1. isolated slab with 4 metal-atom layers built from bulk P42/nmc ZrO2 in the (001) orientation, clean slab, indexed to a 3.6 × 3.6 × 5.2 Å bulk cell: HSE06 on r2SCAN+rVV10 geometries (remark: not checked against measurements) γ_surf (mean of both faces) 1.3 J m⁻², total energy relative to the bulk m-phase (P21/c) 602.7 meV per cation, parent bulk phase energy with the monoclinic (P21/c) bulk set to zero 95.3 meV per cation, abs(E_vac(top face) − E_vac(bottom face)) 0.00 eV
2. free-standing HfO2 slab (parent phase: antipolar orthorhombic Pbca, orientation: (211), cation layers: 5), Miller indices referred to a 10.0 × 5.2 × 5.0 Å cell, under -3% biaxial strain, clean surfaces: PBEsol on r2SCAN+rVV10 geometries (remark: not checked against measurements) γ_surf (mean of both faces, relative to the equally strained crystal) 1.1 J m⁻², ΔE vs. unstrained bulk m-phase (P21/c) 421.3 meV per cation, ΔE_bulk of the parent crystal at the same strain vs. the strain-free m-phase (P21/c) 128.7 meV per cation, abs(E_vac(top face) − E_vac(bottom face)) 0.00 eV
3. a free-standing (111) film of 5 cation layers cut from polar orthorhombic (Pca21) Hf0.5Zr0.5O2, polar axis c, Hf and Zr in alternate planes, at -3% biaxial strain, with 1 × (OH⁻ added on the positive face and H⁺ added on the negative face) per 43 Å² cell: LDA on r2SCAN+rVV10 geometries (remark: not checked against measurements) γ_surf (mean of both faces, relative to the equally strained crystal and free H2O at 0 K) 0.9 J m⁻², energy relative to the bulk monoclinic (P21/c) phase without strain and free H2O at 0 K 330.3 meV per cation, ΔE_bulk of the parent crystal at the same strain vs. the strain-free m-phase (P21/c) 77.6 meV per cation